Pd_Ni (next to 4 Co and 8 Ni) in CoCuNi6 [P4/mmm] (1 in every 24 substituted) was studied in r²SCAN+rVV10, where its substitution energy equals 0.36 eV.